Simulation summary

At the hybrid DFT (HSE06) level, the Ca-vacancy pair (Ca_{Al}–Va_{Al}) in wurtzite AlN (total spin moment of 1 μB in the -1 charge state and 2 μB in the -2 charge state, with a metastable structure in the -2 charge state) (remark: a lower electronic state was found; the pair isn't bound at some charges; from an extrapolated curve; such barriers missed their lab check, and real ones can be far lower) shows a classical electron trapping barrier from configuration-coordinate potential energy curves, defect charge -1 before capture of 0.01 eV and a ΔEb for hole capture, q = -2 (classical, from potential energy curves along the configuration coordinate) of 2.14 eV. At the r2SCAN on r2SCAN+rVV10 geometries level, a C atom (in C2H3O2; bonded to 3 H and C) of the adsorbed product of the step OH* + AcOH → OAc* + H2O on SnO2(110) (rutile), hydroxylated, with 4.7 terminal OH/nm² and 4.7 bridging OH/nm² (at a coverage of 0.78/nm²) (remark: the product may have lower forms) shows a Bader effective charge of carbon in the ground state of 0.01 e, a Bader atomic charge q(C) in the core-hole final state, hole charge counted of -1.11 e and a gain in QTAIM electron population of the adsorbate due to the core hole (exaggerates the charge transfer) of 0.14. According to r2SCAN+rVV10, the band of the rock of CH3 bonded to Si (mixed with the antisymmetric Si-C stretch of CH3 bonded to Si; the 3rd highest in wavenumber of 3 such; 3 modes per cell) at the reacting site after the step SiMe3(NMe2) → SiMe3* + NMe2* on W(110)-(2×1)-O with O in threefold hollows at half-monolayer coverage (1.1 nm² supercell) (remark: such values missed their lab check in r2SCAN+rVV10; the product may have lower forms) has a harmonic frequency ω of the band's lowest-frequency mode of 668 cm-1 and a highest harmonic frequency in the band of 691 cm-1. According to r2SCAN with semicore states, an O atom (bonded to 2 In, 1 Ga and 1 Zn at 1.98 to 2.21 Å) in a-In–Ga–Zn–O with cation ratio In:Ga:Zn = 2:3:1 (defect-free, melt-quenched sample 8) (remark: such values missed their lab check; a learned potential made the glass) has a C_Q(¹⁷O) of -2.69 MHz. According to hybrid DFT (HSE06), Te substituting for O in alpha-Al2O3 [No. 167] (N↑ − N↓ equivalent to 0 μB at q = +4 and 1 μB at q = +3) (remark: it has rearranged away from the named sites; one charge is never the lowest (negative U); an unsure charge correction; such values missed their lab check) has an emission linewidth at 0 K for electron capture by the +4 charge state of 0.66 eV and a PL FWHM (0 K, hole capture, initial charge +3) of 0.66 eV. At the DFT (r2SCAN) level, interstitial H near the interface of HfO2 on Si(001) (0.8 Å into the amorphous HfO2 from interface 2, the lower (001) face of Si against HfO2, bonded to 1 O at charge +1, bonded to 2 Hf at charge -1) (remark: one site in one model; its rebonding leaves an atom further out short of a bond; its depth differs with its charge; the same calculation in HSE06 missed its lab check) shows an effective correlation energy U for defect charge q = 0 of -2.12 eV. According to DFT (r2SCAN), a Ga atom (bonded to 4 O; to 5 O without the defect; 3.95 Å from the defect) at an O vacancy with one H 2.1 Å away (charge -1; as H on metal; the missing O was bonded to 2 In and 1 Ga; the metals nearest to the vacant site are Ga at 1.6 Å, In at 2.0 Å, In at 2.2 Å, In at 3.7 Å and Ga at 3.7 Å) in amorphous InGaO_x (In/Ga = 1/1) (remark: not checked against measurements; a learned potential made the glass; it may ionize in a larger cell; metals trap two of the electrons, and in HSE06 such forms are almost never as stable as charge +1; without the cell's charged background, about 0.2 eV higher per unit of positive charge; with the core hole its sign may differ) has a Ga 1s binding energy shift in the initial-state approximation, relative to the Ga mean in the pristine film of 0.06 eV and a Ga 1s BE shift (initial state only, same atom, defective minus pristine) of -0.04 eV. According to ωB97M-V/SMD//B3LYP-D4, the breaking of the Si–Br bond in SiH3-Br by aqueous HF2⁻ (3 extra explicit H2O, [etchant] = 1 M, associative pathway) (remark: this method missed its lab check; the change with temperature is unreliable; rough, as its top isn't a saddle) has a ΔG‡(80 °C, largest rise from reactants or any earlier minimum) of 31.4 kJ/mol and a log10(k_Eyring/s⁻¹) per bond at 80 °C with 1 mol/L etchant of 8.2. According to ωB97X-D3(BJ), the product complex for the gas-phase ligand-exchange reaction Sn(CH3)4 + AlCl3 → Sn(CH3)3Cl + Al(CH3)Cl2 (singlet state) has a tin–carbon distance for the bond that the reaction cleaves of 4.60 Å, a MBO of the Sn–C bond that breaks in the reaction of 0.00, an aluminum–chlorine distance for the bond that the reaction cleaves of 2.36 Å, a MBO of the Al–Cl bond that breaks in the reaction of 0.54, a tin–chlorine distance for the bond that the reaction forms of 2.45 Å and a Mayer bond order of the Sn–Cl bond formed in the reaction of 0.64. According to DFT (r2SCAN), Cd migration by the interstitial mechanism in Ta4N5 [I4/m] (remark: not checked against measurements; a lower path may be missing) has a migration energy along [001] of 3.77 eV, an upper bound on the migration barrier for three-dimensional diffusion of 4.88 eV and a dissolution energy of Cd at the rate-limiting saddle point (reference: bulk cadmium) of 8.14 eV. According to HISS, Cu substituting for Ti in anatase O2Ti [No. 141] (N↑ − N↓ equivalent to 4 μB at q = +1 and 3 μB at q = 0) (remark: the same atoms are lower as another defect; a real capture probably passes through an excited state; the host also self-traps holes; such barriers missed their lab check, and real ones can be far lower) has a ΔEb for hole capture, q = 0 (classical, from potential energy curves along the configuration coordinate) of 0.00 eV and a nonradiative hole capture barrier in the Marcus approximation, charge state 0 before capture of 0.00 eV. According to CCSD(T)//ωB97X-D3(BJ), gaseous ZnMe(tBu) (name: (tert-butyl)(methyl)zinc) (remark: not checked against measurements) has an adiabatic IP of 7.87 eV.